Calculated properties

intermetallic ZrNiAu (space group I4mm, tetragonal) / r2SCAN / calculated bandgap energy: 0.00 eV
La2Ir4ZnGe3 (lanthanum iridium zinc germanide) (space group P-4m2, tetragonal) / r2SCAN / calculated bandgap energy: 0.00 eV
Tl2Te5 (thallium telluride) (space group C2/m, monoclinic), (110) surface / the study of adsorption in HSE06 (starting from r2SCAN+rVV10's structures) / ΔE_ads(CO) at the HSE06 level: -0.06 eV
PbCeV2O8 (lead cerium vanadium oxide) (space group I-4, tetragonal), (112) surface, on: anion / r2SCAN+U / E_ads(H) on an anion: -1.46 eV
ordered Mg0.2Zn0.8Te (space group P3m1, trigonal) / r2SCAN+rVV10 / formation energy E_f of the most favorable swap defect between two different elements: -0.04 eV
EuZn2Sb2 (europium zinc antimonide) (space group P-3m1, trigonal) / r2SCAN+rVV10 / enthalpy of formation: -0.59 eV per atom
Sc6Mg2O (scandium magnesium oxide) (space group P-3m1, trigonal) / r2SCAN (remark: the magnetic order is undecided) / site magnetic moment (max.): 0.17 μB / net magnetization: 0.16 T / magnitude of the spin polarization at the Fermi level: 18 % / energy gain of the FM state over the most stable alternative spin configuration: 4 meV per magnetic atom
LaGe (lanthanum germanide) (space group Cmcm, orthorhombic), (150) surface / r2SCAN / vacuum work function: 2.78 eV